First-principles data

Within r2SCAN+rVV10, fluorinated rutile TiO₂(110) after reconstruction, featuring terminal and bridging F, where each of 2.6 O per nm² is replaced by 2 F (1.15 nm² cell) (remark: a rebuilt layer, which a real surface needn't reach; from a provisional projection; sensitive to the slab's thickness) is found to have a mean ICOHP of the intact back bonds to F, O before the modification (lifted surface Ti bonded to 1 F of the added atoms) of -4.45 eV and a mean ICOHP of the intact back bonds to F, O after the modification (lifted surface Ti bonded to 1 F of the added atoms) of -4.41 eV.
Within hybrid DFT (HSE06), the O(N)-O(N) complex in h-BN (at the measured lattice, charge -1, spin 1/2, about C1 symmetry, nucleus: O with 2 B at 1.37 Å, part of the defect, 2.56 Å from the atom with the most spin) is found to have an oxygen-17 hyperfine interaction tensor eigenvalue closest to zero of -3.17 MHz, an intermediate-magnitude principal value of the ¹⁷O hyperfine tensor of -3.44 MHz, a principal component of A(¹⁷O) with the largest absolute value of -5.35 MHz and a core-polarization contribution to the ¹⁷O isotropic hyperfine coupling constant of 0.25 MHz.
Within rev-vdW-DF2//r2SCAN+rVV10, the etch step (*Ge)(*GeH)GeF2 + F2(g) → (*GeH)GeF3 + *GeF (F2 breaking the Ge-Ge back bond; once the site has reacted with 1 HF) on Ge(110), with one H on each top Ge atom (1.36 nm² cell) (remark: not checked against measurements) is found to have an E(product) − E(separated reactants) of -6.29 eV.
Within TASK on r2SCAN+rVV10 geometries, a short-circuited W(110)/Hf₀.₅Zr₀.₅O₂(001)/W(110) capacitor with a polar Pca2_1 film (8 cation planes thick, ordered alloy, bcc W strained to fit the film, abrupt single-domain model, polarization counted from cubic fluorite, with Ti in place of the metal of the electrode's first plane at its top interface, polarized toward the top interface) (remark: not checked against measurements; a band edge is near the Fermi level in r2SCAN+rVV10, so carriers may spill into the film) is found to have an out-of-plane electric field E_film (negative if opposed to the polarization P) of -7.7 MV/cm.
Within LC-ωPBE-D3(BJ)/SMD//B3LYP-D4, acidic hydrolytic scission of Si-H in the SiGe cluster model SiH(GeH₃)₂-H by H₃O⁺ in water (3 further explicit waters, etchant at 1 mol/L, direct path with no adduct) (remark: this method missed its lab check; probably too high, as the hydronium must stay beside the bond) is found to have a Gibbs energy change ΔG for forming the prereaction complex from the separated reactants at 25 °C of 32.1 kJ mol⁻¹, a free energy change at 25 °C from the separate reactants to the transition state for Si-O bond making, Si-H bond breaking and 3 H transfers of 134.2 kJ mol⁻¹ and a Gibbs free energy of the product complex relative to the separated reactants at 25 °C of -7.4 kJ mol⁻¹.
Within DFT (r2SCAN), an O atom (bonded to 3 Ga; 3.66 Å from the defect) (the lower in coupling of 2 such) at interstitial H (charge -1; as a hydroxyl; nearest metals Ga at 2.4 Å, Ga at 2.4 Å, Ga at 2.5 Å, Ga at 2.7 Å and In at 2.9 Å) in amorphous In-Ga oxide (In:Ga = 1:2) (remark: such values missed their lab check; a learned potential made the glass; metals trap two of the electrons, and in HSE06 such forms are almost never as stable as charge +1; includes a lasting rearrangement of the glass) is found to have a ¹⁷O quadrupole coupling constant (C_Q) of 4.90 MHz and an asymmetry parameter η of the electric field gradient tensor of 0.85.
The ligand transfer F* + SiBr4 → Br* + SiFBr3, which hands Br to a top Al atom (originally bonded to 5 F) on five-coordinate site of α-AlF₃(01-12) (1.92 nm² cell) was studied in ωB97M-V//r2SCAN+rVV10 (remark: r2SCAN+rVV10 missed its lab check on barriers), where its energy barrier from the adsorbed state equals 0.15 eV, its ETS − E_separated reactants equals -0.54 eV and its reverse barrier (from the adsorbed state) equals 0.14 eV.
the reaction Co(tmeda)Cl2* → Co(CH3N(CH2)CH2CH2N(CH3)CH3)Cl2* + H* on Si-terminated CoSi2(111) precovered with 5.4 CH3 per nm² (1.49 nm² cell, tmeda: tetramethylethylenediamine) was studied in RPBE//rev-vdW-DF2 (remark: the surface itself rearranges), where its intrinsic activation energy of the surface step, from the adsorbed reactant equals 1.61 eV and its change in apparent activation energy relative to the clean surface, both measured from the gas phase equals 0.82 eV.
Within hybrid DFT (HSE06), V_O+N near the SiO₂/Si₀.₇₅Ge₀.₂₅(001) interface, with the Si₀.₇₅Ge₀.₂₅ strained to Si (0.3 Å into the Si0.75Ge0.25 from interface 1) (remark: one site in one model; the defect moves or rebonds away from this site) is found to have a total spin magnetic moment (q = +1) of 0.00 Bohr magnetons, a shortest bond distance from the N atom, to a neighbouring Si, charge state +1 of 1.709 Å and an IAO charge of the N atom, charge state +1 of -1.01 e.
A Tc(In) center in zinc-blende InP (net spin 1 μB at charge +1 and 0 μB at charge 0) was studied in DD-r2SCAN + one-dimensional multiphonon theory with HSE06 coupling (remark: other routes probably dominate; depends on where the coupling is taken; such values missed their lab check badly, and real capture can be far faster), where its σp (direct multiphonon, 300 K, q = 0) equals 6.3e-22 cm².
Within harmonic transition-state theory on rev-vdW-DF2, the reaction ZrCl4* → ZrCl3* + Cl* on Al-terminated D023-ZrAl3(110) (remark: this method missed its lab check on barriers) is found to have a log10 of the forward rate coefficient in s⁻¹ at 200 °C of 3.2, a log10 of the forward rate coefficient in s⁻¹ at 300 °C of 5.0, a log10 of the forward rate coefficient in s⁻¹ at 400 °C of 6.2, a log10 kb (s⁻¹ per site, unit coverages) at 300 °C of 8.4 and a log10 of the probability of reaction per surface impingement from the gas at 300 °C of 0.0.
Within HISS, an Ir(Zr) center in monoclinic ZrO₂ (P2₁/c, #14) (net spin 1 μB at charge -4 and 0 μB at charge -5) (remark: it has rearranged away from the named sites; one charge is never the lowest (negative U); the host also self-traps holes; such values missed their lab check) is found to have a PL band width W(0 K) for hole capture by the -5 state of 0.49 eV.
Within RPBE on r2SCAN+rVV10 geometries, a short-circuited Mo(110)/Hf₀.₅Zr₀.₅O₂(001)/Mo(110) capacitor with a polar Pca2_1 film (8 cation planes thick, ordered alloy, bcc Mo strained to fit the film, abrupt single-domain model, polarization counted from cubic fluorite, with Zn in place of all the outermost cations and 1 O removed for each outermost cation at its top interface, polarized toward the top interface) (remark: not checked against measurements; the film became distorted at an interface) is found to have a Φn(top interface) − Φn(stoichiometric top interface) of 0.20 eV.
Si₂Cl₆ adsorbed on the Si-terminated NbSi₂(10-12) surface pre-covered by 5.2 I nm⁻² (1.53 nm² cell) was studied in optB88-vdW//rev-vdW-DF2 (remark: the same calculation in rev-vdW-DF2 missed its lab check on clean surfaces), where its adsorption energy ΔE_ads (exothermic negative) equals -0.78 eV and its change in adsorption energy relative to the clean surface (positive = weaker binding) equals -0.11 eV.
The Mg(Hf)-Liᵢ complex in m-HfO₂ (charge 0, spin 1/2, about C1 symmetry, nucleus: O with 1 Li at 2.01 Å, 2 Hf at 2.03 to 2.13 Å and 1 Mg at 2.07 Å, 2.68 Å from the atom with the most spin) was studied in DD-PBE0 on HSE06 geometries (remark: this charge is never the stable one), where its ¹⁷O A_iso equals -7.63 MHz, its A_dip(¹⁷O) (A∥ = A_iso + 2A_dip) equals -6.93 MHz and its Voronoi atomic spin population ρ equals 0.040 electrons.
Within r2SCAN on r2SCAN+rVV10 geometries, a Ta atom (in C12H29N3Ta; bonded to 3 N, and to N of the surface) of the adsorbed product of the step Ta(NtBu)(NEt2)3 → Ta(NtBu)(NEt2)2* + NEt2* on clean TiN(100) (coverage 0.86 per nm²) (remark: the product may have lower forms) is found to have a Q_Bader of Ta (ground state) of 2.09 e, a Bader charge on Ta in the core-hole state, including the charge of the hole of 1.63 e and an adsorbate's uptake of Bader electrons in response to core ionisation (overstates the charge transfer) of 1.17.
Within DFT-PBEsol, the band of the Mo-O stretch of O bonded to C and Mo (one mode per cell) at the reacting site after the step W(CO)6 → W(CO)5* + CO* on bare Mo(110) (1.1 nm² cell) (remark: such values missed their lab check in r2SCAN+rVV10; the product may have lower forms) is found to have a harmonic frequency of 365 cm⁻¹.
Within G0W0@ωB97X-D3(BJ)//ωB97X-D3(BJ), gaseous dmae (name: 2-dimethylaminoethoxyl radical) (remark: not checked against measurements) is found to have a binding energy of the occupied level numbered 13 from the HOMO, degenerate sets counted once of 15.2 eV, a binding energy of the occupied level numbered 14 from the HOMO, degenerate sets counted once of 15.8 eV, a binding energy of the occupied level numbered 15 from the HOMO, degenerate sets counted once of 16.1 eV, a binding energy of the occupied level numbered 16 from the HOMO, degenerate sets counted once of 16.5 eV, a binding energy of the occupied level numbered 17 from the HOMO, degenerate sets counted once of 16.8 eV and a binding energy of the occupied level numbered 18 from the HOMO, degenerate sets counted once of 19.2 eV.
Within HSE06 on r2SCAN geometries, an extra Co atom in amorphous Al3O3N (Fermi level at mid-gap) (remark: not checked against measurements; a learned potential made the glass) is found to have a charge state with the lowest formation energy of 1 e.
Al on Hf's site next to La on Hf's site in HfZrO4 (Pc) (polar orthorhombic phase, Hf and Zr in alternate (001) planes, charge -1, spin 1/2, about C1 symmetry, nucleus: Zr with 7 O at 2.02 to 2.28 Å, 2.28 Å from the atom with the most spin) was studied in hybrid DFT (HSE06) (remark: this charge is never the stable one; the isotropic part lacks core polarization), where its axial hyperfine parameter b of ⁹¹Zr (defined by A∥ = a + 2b) equals 0.34 MHz.
Within RPBE ΔSCF on r2SCAN+rVV10 geometries, a surface Ir atom (bonded to 9 Ir, and to Cl of the adsorbate; 1.2 Å below the adsorbate-free surface's top heavy atom; one of 2 alike) beside intact adsorbed InCl3 on Ir(111) with a quarter monolayer of O adsorbed at fcc hollows in a (2×2) pattern (coverage 0.98 per nm²) (remark: its lab check passed, but had no case like this; partly dissociated, with a bond stretched by over 18%) is found to have a BE(Ir 4f7/2) relative to the Fermi edge with single-line experimental calibration of 60.49 eV and an Ir 4f7/2 CLS relative to the substrate component of -0.32 eV.
An O atom (bonded to 2 In and 1 Ga; 2.96 Å from the defect) at an O vacancy (charge +2; the missing O was bonded to 3 In and 1 Ga; nearest metals In at 2.4 Å, In at 2.5 Å, Ga at 2.7 Å, In at 2.7 Å and Ga at 3.2 Å) in a-InGaO (In:Ga = 1:1) was studied in DFT (r2SCAN) (remark: not checked against measurements; a learned potential made the glass; the structure isn't a minimum in HSE06; without the cell's charged background, about 0.2 eV higher per unit of positive charge; with the core hole its sign may differ), where its initial-state oxygen 1s core-electron binding energy minus its mean value in the film without defects equals -0.21 eV and its initial-state ΔBE(O 1s) vs. the same atom without the defect equals -0.04 eV.
B trapped at a vacancy of Al in Ni2Al3 (P-3m1) (the lowest of the inequivalent Al sites, B next to 6 Ni and 6 Al, including the vacancy's formation, B taken from B2H6 with release of H2, removed Al referred to the pure element) was studied in RPBE on rescaled r2SCAN geometries (remark: not checked against measurements), where its energy of solution ΔE_sol (ZPE not included) equals 2.16 eV and its ZPE-corrected solution energy (ZPE from r2SCAN) equals 1.78 eV.
HF₂⁻-mediated Hf–O bond scission in the HfO₂ model cluster Hf(OH)F₂-OHf(OH)₃ in water (3 further explicit waters, etchant at 1 mol/L, a path on which the metal first binds the new group) was studied in PBE0-D3(BJ)/SMD//B3LYP-D4 (remark: this method missed its lab check; the metal has fewer neighbors than in many solids, so may react far more easily than its film; the metal may hold too few waters; ωB97M-V's barriers on metals are below measured ones; forms with a further bridge, which can be much lower, were left out), where its Gibbs energy of activation at 25 °C taken as the largest increase from the reactants or any preceding minimum equals 62.2 kJ mol⁻¹ and its log10(k_Eyring/s⁻¹) per bond at 25 °C with 1 mol/L etchant equals 1.9.
Within rev-vdW-DF2 on r2SCAN+rVV10 geometries, the reaction Nb-O + HF → Nb-F + H-O of one molecule with one Nb-O bond in amorphous-phase Nb₂O₅ (at one 1.83 Å bond picked as typical, with the attacked Nb bonded to 5 O, and the leaving O to 2 Nb at an angle of 136° to the bond) (remark: barely checked against measurements; a learned potential made the glass; other bonds change too; probably about 0.2 eV too low, to judge by coupled cluster on molecules; the search is unsure in glasses with a metal; the attacked bond doesn't fully break; a higher saddle may lie on the way) is found to have an ETS (vs. free gas + empty glass) of 0.38 eV and an activation energy relative to the molecule's lowest-energy state next to the bond of 0.86 eV.
The Ga(Al)-V(O) complex in theta-Al₂O₃ (in its lowest form at each charge) was studied in hybrid DFT (HSE06) (remark: not checked against measurements), where its Ω_rel at q = 0 equals -0.1 Å^3, its dE_f/dε for biaxial strain in the (001) plane, tension positive, q = 0 equals 37 meV/% and its strain derivative of the defect formation energy under uniaxial tension along [100], charge state 0 equals -38 meV/%.
A Ga atom (neighbours O at 1.85, 1.85 and 1.85 Å; H at 1.59 Å; nearest metal Ga at 2.96 Å; 1.59 Å from the defect) at interstitial H (charge -1; as H on metal; nearest metals Ga at 1.6 Å, In at 2.3 Å, Ga at 3.0 Å, In at 3.1 Å and Ga at 3.2 Å) in a-InGaO (In:Ga = 1:5) was studied in DFT (r2SCAN) (remark: not checked against measurements; a learned potential made the glass; usually not the lowest form at this charge; without the cell's charged background, about 0.2 eV higher per unit of positive charge; with the core hole its sign may differ), where its initial-state gallium 1s core-electron binding energy minus its mean value in the film without defects equals -0.07 eV and its initial-state ΔBE(Ga 1s) vs. the same atom without the defect equals -0.37 eV.
H_i in a-In-Si-O (In:Si = 5:1) (155-atom sample no. 1, Fermi level at the conduction band minimum, against ½H2) was studied in HSE06 (relaxed in HSE06) (remark: a learned potential made the glass; not checked against measurements), where its defect formation energy at the lowest-energy site, q = +1 equals -1.17 eV and its ΔEf(q = -1) at the lowest-energy site, with q = -1 limited to the hydride equals 0.59 eV.
single Sr adatom on suspended monolayer 1H (trigonal prismatic) MoS₂ with one Mo site occupied by Nb (where it lands) was studied in r2SCAN+rVV10 (remark: this method missed its lab check), where its perpendicular distance from the mid-plane of the sheet equals 3.56 Å.
Within PBE0-D3(BJ)/SMD//B3LYP-D4, Si-O cleavage by aqueous HF/H₃PO₄ in a Si(OSiH₃)₃-OSiH₃ cluster representing SiO₂ (3 further explicit waters, etchant at 1 mol/L, its parts already together, associative path) (remark: this method missed its lab check) is found to have a Gibbs energy of activation at 25 °C taken as the largest increase from the reactants or any preceding minimum of 75.6 kJ mol⁻¹ and a log10 of the reaction rate per bond in 1/s from the Eyring equation at 25 °C with the preassociated etchant complex at 1 M of -0.5.
Al(CH₃)₃ adsorbed on the Ru(0001) surface precovered with 11.8 × 10^14 F atoms/cm² (1.02 nm² cell) was studied in r2SCAN+rVV10//rev-vdW-DF2 (remark: the same calculation in rev-vdW-DF2 missed its lab check on clean surfaces; it may split as it lands), where its adsorption energy ΔE_ads (exothermic negative) equals -2.20 eV.
An O atom (bonded to 1 Ga and 2 Zn; 3.82 Å from the defect) at an O vacancy holding one H (charge +1; as H on metal; the missing O was bonded to 1 In and 2 Ga; nearest metals Ga at 1.8 Å, In at 1.9 Å, Ga at 2.8 Å, Ga at 3.3 Å and Ga at 3.4 Å) in amorphous In-Ga-Zn-O (In:Ga:Zn = 2:3:1) was studied in DFT (r2SCAN) (remark: such values missed their lab check; a learned potential made the glass), where its ¹⁷O quadrupole coupling constant (C_Q) equals 4.51 MHz and its asymmetry parameter η of the electric field gradient tensor equals 0.72.